DFT results

* Ca₂GeAs₂ in P2₁/c: hybrid DFT (HSE06) calculated minimum direct band gap 1.19 eV, calculated fundamental gap including spin–orbit effects 0.87 eV
* SrAgSeBr in R-3m: r2SCAN+rVV10 calculated minimum direct band gap 1.91 eV
* LaB₃O₆ in C2/c: hybrid DFT (HSE06) calculated minimum direct band gap 7.40 eV, calculated fundamental gap including spin–orbit effects 7.36 eV
* K₃TbBi₂Te₆ in C2/m: hybrid DFT (HSE06) (remark: 4f levels left out) calculated minimum direct band gap 2.48 eV
* RbHgCl₃ in C2/m: hybrid DFT (HSE06) calculated minimum direct band gap 4.05 eV, calculated fundamental gap including spin–orbit effects 4.03 eV, calculated direct gap Eg,dir with spin-orbit coupling included 4.03 eV
* Ba₃Sn₂P₄ in C2/c: hybrid DFT (HSE06) calculated minimum direct band gap 0.46 eV, calculated fundamental gap including spin–orbit effects 0.44 eV, calculated direct gap Eg,dir with spin-orbit coupling included 0.46 eV
* C₁₂H₃₄Cl₂N₂O₂ in P-1: hybrid DFT (HSE06) calculated minimum direct band gap 7.13 eV, calculated fundamental gap including spin–orbit effects 7.03 eV
* ZrAs₂O₇ in P2₁/c: hybrid DFT (HSE06) calculated minimum direct band gap 6.15 eV, calculated fundamental gap including spin–orbit effects 6.12 eV
* KPSe₂S in Immm: hybrid DFT (HSE06) calculated minimum direct band gap 1.93 eV, calculated fundamental gap including spin–orbit effects 1.90 eV
* Ce3ZnAlS7 in P63: hybrid DFT (HSE06) calculated minimum direct band gap 3.34 eV
* MgBrCl in P21/m: hybrid DFT (HSE06) calculated minimum direct band gap 5.96 eV, calculated fundamental gap including spin–orbit effects 5.82 eV, calculated direct gap Eg,dir with spin-orbit coupling included 5.82 eV
* Li₁₀N₃At in P-6m2: hybrid DFT (HSE06) calculated minimum direct band gap 2.61 eV, calculated fundamental gap including spin–orbit effects 2.36 eV, calculated direct gap Eg,dir with spin-orbit coupling included 2.42 eV
* TaMnCoAl in F-43m: hybrid DFT (HSE06) calculated minimum direct band gap 1.58 eV, calculated fundamental gap including spin–orbit effects 1.33 eV, calculated direct gap Eg,dir with spin-orbit coupling included 1.33 eV
* BaMnBr₄ in I4₁/amd: hybrid DFT (HSE06) calculated minimum direct band gap 5.29 eV
* CaBe₂P₂ in P-3m1: hybrid DFT (HSE06) calculated minimum direct band gap 2.18 eV, calculated fundamental gap including spin–orbit effects 1.36 eV
* BaCoSbO5 in C2/c: hybrid DFT (HSE06) calculated minimum direct band gap 3.02 eV, calculated fundamental gap including spin–orbit effects 2.94 eV
* VBrCl in P3m1: hybrid DFT (HSE06) calculated minimum direct band gap 4.20 eV
* SrBi₅O₉ in P1: hybrid DFT (HSE06) calculated minimum direct band gap 1.61 eV
* Ac₂RuO₅ in I4/m: DFT (r2SCAN) calculated minimum direct band gap 1.32 eV, calculated fundamental gap including spin–orbit effects 1.23 eV
* Cu2WTe4 in P-42m: hybrid DFT (HSE06) calculated minimum direct band gap 1.24 eV, calculated fundamental gap including spin–orbit effects 0.75 eV, calculated direct gap Eg,dir with spin-orbit coupling included 1.27 eV
* CoP₃O₉ in P-1: hybrid DFT (HSE06) calculated minimum direct band gap 2.73 eV
* Zn3(PO4)2·8H2O in C2/m: hybrid DFT (HSE06) calculated minimum direct band gap 6.34 eV, calculated fundamental gap including spin–orbit effects 6.19 eV
* CsNaZnS₂ in C2/c: hybrid DFT (HSE06) calculated minimum direct band gap 3.66 eV, calculated fundamental gap including spin–orbit effects 3.65 eV
* MgHgTe2 in I-42d: GW (G0W0 from r2SCAN) calculated minimum direct band gap 1.92 eV, quasiparticle weight at the valence band maximum 0.77, Z factor at the conduction band edge 0.79, calculated fundamental gap including spin–orbit effects 1.68 eV, calculated direct gap Eg,dir with spin-orbit coupling included 1.68 eV
* SrCr₁₀O₁₅ in Cmce: hybrid DFT (HSE06) calculated minimum direct band gap 0.89 eV
* IrSbS in Pca2₁: GW (G0W0 from r2SCAN) calculated minimum direct band gap 2.18 eV, quasiparticle weight at the valence band maximum 0.78, Z factor at the conduction band edge 0.79, calculated fundamental gap including spin–orbit effects 1.61 eV, calculated direct gap Eg,dir with spin-orbit coupling included 2.09 eV
* K₂CuP₂O₇ in Pnma: r2SCAN+U calculated minimum direct band gap 2.55 eV
* Ca₆Pb₂NF in Fm-3m: hybrid DFT (HSE06) calculated minimum direct band gap 0.64 eV, calculated fundamental gap including spin–orbit effects 0.28 eV, calculated direct gap Eg,dir with spin-orbit coupling included 0.28 eV
* SiS2 in C2: hybrid DFT (HSE06) calculated minimum direct band gap 3.92 eV, calculated fundamental gap including spin–orbit effects 3.70 eV
* CaGeTe₂ in R-3m: hybrid DFT (HSE06) calculated minimum direct band gap 2.08 eV, calculated fundamental gap including spin–orbit effects 1.86 eV, calculated direct gap Eg,dir with spin-orbit coupling included 1.86 eV
* CsTcF₅ in Imma: DFT (r2SCAN) calculated minimum direct band gap 1.96 eV
* GdAmV₂O₈ in I-4m2: hybrid DFT (HSE06) calculated minimum direct band gap 3.02 eV